Simulation summary

According to r2SCAN+rVV10, a surface C atom (bonded to 3 Si, and to C of the adsorbate; level with the adsorbate-free surface's top heavy atom) beside reacted acetic acid (split into C2H3O2 (on C and Si) and H (on C)) on 4H-SiC slab with a bare (11-20) face (adsorbate coverage of 0.93 per nm²) (remark: other products may be lower) has a smallest bonded C–Si distance of 1.85 Å, a length of the longest carbon–silicon bond of 1.98 Å and a bond length from surface C to adsorbate C of 1.60 Å.